Simulation summary

Q: What does GGA-PBEsol give for Y₄GeBiSe₂ (space group Imma, No. 74) (biaxial ε_∥ = -3%, (001) plane)?
A: The V/N is 24.1 Å³/atom.

Task: estimate the GGA-PBEsol result for RuCuCo (space group Pmm2).
Answer: V/N 11.8 Å³/atom

Q: What does GGA-PBEsol give for TiMo (space group Pmmn, No. 59)?
A: The θ_D from the mean sound velocity is 412.3 K.

Q: What does MEAM (force field) give for L10 CoPt (space group P4/mmm, No. 123) (applied [100]–[001] shear of +2.25%)?
A: The E_strained − E_unstrained is 2.476 meV/atom and the tangential stress is 2.612 GPa.